Simulation summary

We ran LDA on Ca6HfSe5S3 in Fmm2 and found that its mixing energy relative to Ca6HfS8 and Ca6HfSe8 in the Fm-3m structure is 9.582 meV atom⁻¹.